Computed values

| Formula | Symmetry | Case | Method | Remark | N(E) within ~0.4 eV of EF [states/eV per atom] |
|---|---|---|---|---|---|
| W3Si5C8 | Cm | Al-for-Si substitution (site 5 of 5), on 1 of 10 sublattice sites | r²SCAN | - | 0.178 |
| Cs2OsCl6 | Fm-3m | neutral Cl-site vacancy, 36 atoms per supercell | r²SCAN | doubtful: the cells may differ in a second way, such as a distortion that only some of them made, so their differences needn't come from the stated change | 0.352 |